Computed values

Formula	System	Method	Remark	Formation energy with NH3(g) and H2(g) as reference states [eV]
NH2NH adsorbed on Ru(0001) precovered with 1.3 dmpd per nm²	1.59 nm² cell, dmpd: 2,4-dimethylpentadienyl	RPBE//rev-vdW-DF2	the same calculation in rev-vdW-DF2 missed its lab check on clean surfaces	1.40